{"compound": "hydroxylated α-cristobalite SiO₂(101) surface with a single-silanol density of 4.9 OH/nm²", "system": "etch step (*O)2(*S)SiF + H2O(g) → (*O)(*S)SiF(OH) + *OH (H2O breaking the Si-O back bond; S in place of one of the site's O neighbours), 1.63 nm² cell", "method": "transition-state theory on RPBE//r²SCAN+rVV10", "remark": "r2SCAN+rVV10 missed its lab check on barriers", "log10 of the reaction rate per free site (s⁻¹) from the gas at 1 Torr and 25 °C": -25.3, "log10 of the reaction rate per free site (s⁻¹) from the gas at 1 Torr and 250 °C": -13.7, "log10 of the reaction rate per free site (s⁻¹) from the gas at 1 Torr and 600 °C": -7.4, "log10 of the unimolecular rate constant in s⁻¹ at 25 °C, adsorbed state to transition state": -19.3, "log10 of the unimolecular rate constant in s⁻¹ at 250 °C, adsorbed state to transition state": -6.0}
{"compound": "gaseous MnBr(CO)4", "system": "name: bromotetracarbonylmanganese", "method": "B2GP-PLYP-D3(BJ)//ωB97X-D3(BJ)", "remark": "not checked against measurements", "adiabatic ionization energy [eV]": 8.56}
{"compound": "the reaction Ta((CH3)3CN)(N(CH3)2)(NH2)* + H* → Ta((CH3)3CN)(NH2)* + HN(CH3)2* on N-terminated ε-TaN(10-11)", "method": "harmonic transition-state theory on r²SCAN+rVV10//rev-vdW-DF2", "remark": "the same calculation in rev-vdW-DF2 missed its lab check on barriers; the saddle is only one stage's, and another may be higher; a much lower path may exist; DFT didn't follow the whole path", "log10 of the forward rate constant in s⁻¹ at 200 °C, per site at unit coverages": -9.8, "log10 of the forward rate constant in s⁻¹ at 300 °C, per site at unit coverages": -5.9, "log10 of the forward rate constant in s⁻¹ at 400 °C, per site at unit coverages": -3.1, "log10 kb (s⁻¹ per site, unit coverages) at 300 °C": 2.6}
{"compound": "isolated neutral Sr–Pt diatomic system", "system": "lowest electronic state found, relative to the separate atoms", "method": "scalar-relativistic LDA", "remark": "not checked against measurements", "interatomic potential energy U(r) at r = 0.8 Å [eV]": 634.4, "interatomic potential energy U(r) at r = 0.9 Å [eV]": 383.3, "interatomic potential energy U(r) at r = 1 Å [eV]": 233.6}
{"compound": "wurtzite ZnO with scandium substituted on 4.17% of cation sites and a compensating cation-vacancy concentration of 2.08% of cation sites", "system": "stress-free, one quasi-random Zn45Sc2O48 cell, lowest unconstrained path found for polarization reversal in 48 formula units", "method": "LDA", "remark": "not checked against measurements", "transition-state energy for polarization switching, relative to the initial polar state [meV per formula unit]": 53.5}
{"compound": "third transition state in the aqueous cleavage of the Si-O bond of Si(OSi(OH)3)F2-OSi(OH)3 (a cluster model of SiO2) by F⁻", "system": "3 further explicit waters, etchant at 1 mol/L, associative path; at this point: 2 H transfers", "method": "ωB97M-V/SMD//B3LYP-D4", "Si-O WBO (bond to leaving group)": 0.49, "net atomic charge of the silicon centre from intrinsic atomic orbitals [e]": 1.91, "net atomic charge of the leaving O from IAO population analysis [e]": -1.01}
{"compound": "gaseous SiH2BrI⁺", "system": "doublet, cation of: bromoiodosilane", "method": "ωB97X-D3(BJ)", "ZPE [eV]": 0.519, "lowest harmonic wavenumber ν̃_min [1/cm]": 113, "ω_max (harmonic) [1/cm]": 2374}
{"compound": "a-HfO₂ with an OH site density of 6.7 sites/nm²", "system": "tetrakis(dimethylamido)hafnium adsorbed on a full inhibitor layer of hexamethyldisilazane (bound by SiMe3(NHSiMe3) + H* → SiC3H9* + SiC3H11N; 2.5 per nm²), less one molecule per cell,, 1.19 nm² cell", "method": "r²SCAN+rVV10", "remark": "one patch of a glass that a learned potential made", "d_min(H_molecule–Hf_surface) [Å]": 3.04, "vertical distance of the precursor's Hf above the undisturbed layer's highest heavy atom [Å]": 0.4, "adsorbate net charge from Bader analysis [e]": 0.01}
{"compound": "isolated neutral He–Rh diatomic system", "system": "lowest electronic state found, spin-unrestricted", "method": "scalar-relativistic r²SCAN", "S² expectation value at an internuclear distance of 0.07 Å": 0.75, "S² expectation value at an internuclear distance of 0.1 Å": 0.75, "S² expectation value at an internuclear distance of 0.125 Å": 0.75, "S² expectation value at an internuclear distance of 0.15 Å": 0.75, "S² expectation value at an internuclear distance of 0.2 Å": 0.75, "S² expectation value at an internuclear distance of 0.25 Å": 0.75}
{"compound": "3C-SiC", "space_group": "#216", "system": "gold dopant on a carbon site (Au_C), charge +3, no free-carrier scattering, 1e20 defects/cm³", "method": "HSE06 (partly with r²SCAN force constants) + T-matrix and Boltzmann transport", "remark": "the same calculation in r2SCAN missed its lab check on dopants that give free carriers; from a small supercell, whose images affect the defect strongly", "LTC at 300 K with the defect modelled solely by its mass difference ΔM [W/(m·K)]": 167}
{"compound": "amorphous In-Zn oxide (In:Zn = 5:1)", "system": "O atom (neighbours In at 2.00 Å (which has 4 O), In at 2.03 Å (5 O), In at 2.19 Å (5 O); 3.04 Å from the defect) at an O vacancy (charge +2; the missing O was bonded to 1 In and 2 Zn; nearest metals In at 2.4 Å, Zn at 2.4 Å, Zn at 2.7 Å, In at 3.6 Å and In at 3.7 Å)", "method": "r²SCAN ΔSCF", "remark": "not checked against measurements; a learned potential made the glass; without the cell's charged background, about 0.2 eV higher per unit of positive charge", "O 1s core-level binding energy shift relative to the O average in the defect-free film [eV]": 0.58}
{"compound": "reaction Ti(N(CH3)2)(NH3)(Cp)* → Ti(N(CH3)2)(NH2)(Cp)* + H* on N/Ti-terminated TiN(100)", "method": "r²SCAN+rVV10//rev-vdW-DF2", "remark": "the same calculation in rev-vdW-DF2 missed its lab check", "forward activation barrier from the adsorbed reactant [eV]": 0.34}